Calculated properties

gas-phase dissociation VCl3(NHMe)⁺ → VCl2(NHMe)⁺ + Cl; ωB97M-V//ωB97X-D3(BJ) (remark: not checked against measurements; the double hybrid and the other functionals disagree; the ion is at best metastable); dissociation energy at 0 K: 2.80 eV
dissociative electron capture by gaseous FeBr(CO)$_{3}$ to give Fe(CO)$_{3}$ + Br⁻; ωB97M-V//ωB97X-D3(BJ) (remark: not checked against measurements; a ground state's spin is unsure); thermochemical threshold energy at 0 K: -0.16 eV